Ag₃As₂Ca₃P in P6̄2c
functional: PBE0
remark: doubtful: it includes the strain energy of another functional's geometry
energy of mixing ΔE_mix (reference states: CaAgP and CaAgAs, both in space group P6̄2m): 0.932 meV/atom

Ag₃AsCa₃P₂ in P6̄2m
functional: r2SCAN+rVV10
energy of mixing ΔE_mix (reference states: CaAgP and CaAgAs, both in space group P6̄2m): -0.695 meV/atom